Computed values

[rev-vdW-DF2] Y₄Ag₂ZnAl [No. 166], (10-10) face, slab thickness = 5.8 Å (remark: doubtful: it includes the strain energy of another functional's geometry): E_surf = 1.31 J m-2